Computed values

transition-state theory on r2SCAN+rVV10 (no better than guessing on published processes) run on bare Mo(110) versus 4H-SiC(0001), with one OH on each top Si atom, initial uptake of MoCl5 with no inhibitor, precursor pressure of 10 Pa (remark: this method missed its lab check on sticking probabilities; first steps on ideal surfaces, not a film's selectivity; this approach missed its lab check on selectivity; uptake on Mo(110) may be too high; uptake on hydroxylated SiC may be too high) finished: lg of the uptake rate on Mo(110) relative to that on hydroxylated SiC, at 250 °C = 8.4, lg of the uptake rate on Mo(110) relative to that on hydroxylated SiC, at 400 °C = 7.9, lg of the uptake rate on Mo(110) relative to that on hydroxylated SiC, at 550 °C = 7.6